Computed values

Task: estimate the LAK on r2SCAN geometries result for an O atom (bonded to 3 Ga; 3.29 Å from the defect) at interstitial H (charge +1; as a hydroxyl; nearest metals Ga at 2.5 Å, Ga at 2.6 Å, Ga at 2.6 Å, Ga at 3.2 Å and Ga at 3.3 Å) in amorphous Ga<sub>2</sub>O<sub>3</sub> (remark: such values missed their lab check; a learned potential made the glass; the sign means little, as η is near 1).
Answer: quadrupole coupling C_Q of ¹⁷O 4.31 MHz

Q: What does r2SCAN+rVV10 give for a surface N atom (bonded to 3 Al, and to C of the adsorbate; 0.3 Å below the adsorbate-free surface's top heavy atom) beside intact adsorbed CO2 on bare AlN(10-10) (coverage 1.08 per nm²)?
A: The shortest bond length N-Al is 1.88 Å, the longest bond length N-Al is 1.90 Å and the bond length N-C (to the adsorbate) is 1.38 Å.

Q: What does r2SCAN+rVV10//rev-vdW-DF2 give for the reaction Ru(acac)2(CO)2* → Ru(CH3C(O)CHC(CH2)O)(acac)(CO)2* + H* on Ru(0001) precovered with 1.9 acac per nm² (1.59 nm² cell, acac: acetylacetonate) (remark: the same calculation in rev-vdW-DF2 missed its lab check on clean surfaces' barriers)?
A: The activation barrier from the adsorbed reactant is 0.15 eV and the energy of the transition state less that on the clean surface, both relative to the gas is 0.62 eV.

Task: estimate the r2SCAN on r2SCAN+rVV10 cells result for amorphous TeO<sub>2</sub> (remark: a learned potential made the glass).
Answer: static dielectric constant 24.56 and electronic dielectric constant 4.49

Task: estimate the r2SCAN + Boltzmann transport with a constant mean free path result for Rh<sub>2</sub>B (Pnma) (structure optimized with r2SCAN, axes chosen so that c > a > b) (remark: this method missed its lab check; a component's sign depends on the scattering that is assumed; the bands' parts of the mean Hall coefficient nearly cancel, so unequal scattering could change even its sign).
Answer: ordinary weak-field Hall coefficient at 295 K (negative if electron-like) (field along a) 0.371 ×10⁻¹⁰ m³/C, ordinary weak-field Hall coefficient at 295 K (negative if electron-like) (field along b) -2.50 ×10⁻¹⁰ m³/C, ordinary weak-field Hall coefficient at 295 K (negative if electron-like) (field along c) 0.990 ×10⁻¹⁰ m³/C and ordinary weak-field Hall coefficient at 295 K (negative if electron-like) (averaged over directions) -0.379 ×10⁻¹⁰ m³/C

Q: What does DFT (LDA) give for polar orthorhombic (Pca21) ZrO<sub>2</sub> with In on 12.5% of the cation sites and compensating vacancies on 3.12% of the O sites (zero stress, single Zr<sub>28</sub>In<sub>4</sub>O<sub>62</sub> SQS cell, homogeneous polarization switching with polar and spacer layers interchanged) (remark: not checked against measurements)?
A: The switching barrier is 40.6 meV per formula unit, the energy of the reversed state relative to the start, with the dopants left in place is 28.9 meV per formula unit and the spontaneous polarization (half the charge switched along c) is 45.7 μC/cm².

Task: estimate the LAK on r2SCAN geometries result for a Ga atom (bonded to 4 O; 3.80 Å from the defect) (the lower in coupling of 2 such) at an O vacancy holding one H (charge -1; as H on metal; the missing O was bonded to 4 Zn; nearest metals Zn at 1.6 Å, Zn at 1.8 Å, Zn at 1.9 Å, Zn at 2.1 Å and Zn at 2.9 Å) in a-GaZnO (Ga:Zn = 1:2) (remark: such values missed their lab check; a learned potential made the glass; it may ionize in a larger cell; metals trap two of the electrons, and in HSE06 such forms are almost never as stable as charge +1).
Answer: quadrupole coupling C_Q of ⁷¹Ga -11.2 MHz

Q: What does PBEsol on HSE06 geometries give for a pair made of an interstitial F atom and an interstitial O atom in 4H-silicon carbide (P6<sub>3</sub>mc) (4H polytype, charge 0, spin 1/2, about Cs symmetry, nucleus: Si with 4 C at 1.88 to 1.91 Å, 4.6 Å from the atom with the most spin) (remark: this charge is never the stable one)?
A: The net spin on the atom (in its Voronoi cell) is 0.027 electrons.

Q: What does rev-vdW-DF2//r2SCAN+rVV10 give for the reaction O-H* + Ru(tmm)(CO)3 → O-Ru(CO)3(tmm·H)* (Ru(tmm)(CO)3 = tricarbonyl(trimethylenemethane)ruthenium) at a full inhibitor layer of butyltrihydroxysilane (bound by Si(nBu)(OH)3 + H* → SiC4H11O2* + H2O; 2.8 per nm²) on amorphous SiO2 with 4.1 OH per nm² (1.45 nm² cell) (remark: not checked against measurements; from a constrained structure, not a true saddle; one patch of a glass that a learned potential made; the slab has a lower form; the true top may be higher)?
A: The transition-state energy (relative to the separated reactants) is 0.23 eV, the activation barrier (from the adsorbed state) is 0.81 eV and the shift of the transition-state energy by the inhibitor (inhibited less uninhibited surface, each at its best site) is -0.01 eV.

Task: estimate the scalar-relativistic r2SCAN result for an isolated neutral Mo–Sn atom pair (lowest-energy state found, separate α and β spatial orbitals) (remark: spin-contaminated, so the true ground state's may differ).
Answer: net number of unpaired spins (2 Å apart) 4, net number of unpaired spins (2.2 Å apart) 4 and net number of unpaired spins (2.4 Å apart) 4

Q: What does HSE06 on r2SCAN geometries give for an O atom (bonded to 3 In; 3.95 Å from the defect) at an O vacancy holding one H (charge -1; as H on metal; the missing O was bonded to 2 In and 1 Ga; nearest metals In at 1.6 Å, In at 2.0 Å, In at 2.9 Å, In at 3.5 Å and Ga at 3.5 Å) in a-InGaZnO<sub>4</sub> at a low density of 5.24 g/cm³ (remark: such values missed their lab check; a learned potential made the glass; metals trap two of the electrons, and in HSE06 such forms are almost never as stable as charge +1)?
A: The quadrupole coupling C_Q of ¹⁷O is 3.79 MHz.

Task: estimate the DFT-HSE06 result for incorporated water (one molecule, as H2O or two hydroxyls) in amorphous In-Ga-Zn-O with [In]:[Ga]:[Zn] = 2:1:2 (at a site beside a void where it rests at charge 0 as two hydroxyls, with O bonded to Ga at 2.10 Å, Zn at 2.19 Å, In at 2.28 Å, and O bonded to Ga at 1.92 Å, Zn at 2.20 Å, In at 2.22 Å) (remark: a learned potential made the glass; not checked against measurements, and a related check on crystals missed; one site in one model).
Answer: energy as two hydroxyls less that as the whole molecule 0.05 eV

Q: What does scalar-relativistic MP2 give for an isolated neutral Be–Si atom pair (zero of energy at infinitely separated atoms, lowest electronic state obtained) (remark: not checked against measurements)?
A: The interaction energy (0.25 Å apart) is 930.9 eV, the interaction energy (0.3 Å apart) is 660.3 eV, the interaction energy (0.35 Å apart) is 475.9 eV, the interaction energy (0.4 Å apart) is 346.9 eV, the interaction energy (0.45 Å apart) is 255.9 eV and the interaction energy (0.5 Å apart) is 191.3 eV.

Task: estimate the DFT-r2SCAN result for Si (Fd-3m) with Bi on 1.85% of the Si sites (9.2×10²⁰ cm⁻³) (periodic array of neutral dopants, at the undoped r2SCAN lattice, no spin-orbit coupling) (remark: not checked against measurements).
Answer: Fermi level above the conduction band edge (undoped host with as many electrons in jellium) 0.260 eV

Q: What does transition-state theory on optB88-vdW//r2SCAN+rVV10 give for the reaction O-H* + HfCp(NMe2)3 → O-Hf(C5H5)(NMe2)2* + HNMe2 (HfCp(NMe2)3 = (cyclopentadienyl)tris(dimethylamido)hafnium) at a full inhibitor layer of acetic acid (bound by AcOH + OH* → C2H3O2* + H2O; 6.7 per nm²), less one molecule per cell, on amorphous HfO2 with 6.7 OH per nm² (1.19 nm² cell, gas at 10 Pa) (remark: not checked against measurements; a surface atom is drawn up, over an unknown barrier; from a constrained structure, not a true saddle; one patch of a glass that a learned potential made; other bonds change too; the separated products may be too high; the top may be a constrained point on the way into the layer; with estimated vibrations)?
A: The log10 of the net rate per site in s⁻¹, ignoring competing reactions (150 °C) is -25.9, the log10 of the net rate per site in s⁻¹, ignoring competing reactions (250 °C) is -22.3 and the log10 of the net rate per site in s⁻¹, ignoring competing reactions (350 °C) is -19.9.

Task: estimate the PBEsol on HSE06 geometries result for Cl on a lattice site in cubic diamond (carbon) (charge +1, spin 1, about C2v symmetry, nucleus: C with 4 C at 1.48 to 1.56 Å, 1.48 Å from the atom with the most spin, mean of 4 alike).
Answer: isotropic ¹³C hyperfine coupling a -5.40 MHz, axial ¹³C hyperfine coupling b (A∥ = a + 2b) 0.60 MHz and net spin on the atom (in its Voronoi cell) 0.004 electrons

Q: What does ωB97M-V//ωB97X-D3(BJ) give for the process e⁻ + AcOH → HOCO + CH<sub>3</sub>⁻ (dissociative attachment, gas phase) (parent molecule: acetic acid) (remark: not checked against measurements)?
A: The thermochemical threshold energy at 0 K is 4.05 eV.

Q: What does ωB97M-V/SMD//B3LYP-D4 give for the aqueous reaction HF + H15FSi10 (SMILES F[SiH]1[SiH]2[SiH2][SiH]3[SiH2][SiH]([SiH2]2)[SiH2][SiH]1[SiH2]3) → H16F2Si10 (SMILES F[SiH](F)[SiH]1[SiH2][SiH]2[SiH2][SiH2][SiH2][SiH]([SiH2]2)[SiH2]1) (undissociated molecules at 1 mol/L in pure water, no explicit solvent) (remark: checked against only a few measurements; the continuum hydrates HF too weakly)?
A: The Gibbs energy of reaction at 25 °C is -91.9 kJ/mol and the electronic energy of reaction is -123.2 kJ/mol.

Task: estimate the CCSD(T)//ωB97X-D3(BJ) result for the gas-phase dissociative ionization e⁻ + InMe(NHMe) → In(NHMe)⁺ + CH3 + 2 e⁻ (remark: not checked against measurements).
Answer: thermochemical threshold energy at 0 K 8.09 eV

Task: estimate the r2SCAN + Boltzmann transport (3- and 4-phonon and isotope scattering) result for c-boron phosphide (RTA solution of the Boltzmann transport equation at 300 K).
Answer: phonon frequency (below which 10% of the heat is carried) 1.5 THz, phonon frequency (below which 50% of the heat is carried) 5.5 THz and phonon frequency (below which 90% of the heat is carried) 10 THz

Q: What does CCSD(T)//ωB97X-D3(BJ) give for cleavage of the MoOI<sub>2</sub>–O bond in gas-phase MoO<sub>2</sub>I<sub>2</sub> (remark: not checked against measurements; some of this molecule's thresholds have a large triples correction)?
A: The bond dissociation energy at 0 K is 6.13 eV.

Q: What does r2SCAN+rVV10 give for a short-circuited CoSi<sub>2</sub>(111)/AlN(0001)/CoSi<sub>2</sub>(111) capacitor with a wurtzite film and Si-terminated electrodes (8 cation planes thick, fluorite-type CoSi2 strained to fit the film, abrupt single-domain model, at the interface that the polarization points away from) (remark: not checked against measurements; an electrode reconstructed)?
A: The areal density of contacts from the film's N to the electrode's Si is 9.0 per nm², the shortest length of contacts from the film's N to the electrode's Si is 1.76 Å and the mean length of contacts from the film's N to the electrode's Si is 1.79 Å.

Q: What does PBE0-D3(BJ)//ωB97X-D3(BJ) give for the gas-phase dissociative ionization e⁻ + Ta(NtBu)(NH2) → Ta(NH2)⁺ + NtBu + 2 e⁻ (remark: not checked against measurements; a ground state's spin is unsure)?
A: The thermochemical threshold energy at 0 K is 12.56 eV.

Q: What does r2SCAN+rVV10 give for the reaction RuO4 → RuO3* + O* on 0.50 ML O/Mo(110) in the (2×1) phase (3-fold hollow sites) (surface cell area 1.12 nm²) (remark: other bonds change too)?
A: The Bader charge of the reacting Ru atom at the transition state is 1.42 e and the Bader charge of the reacting O atom at the transition state is -1.07 e.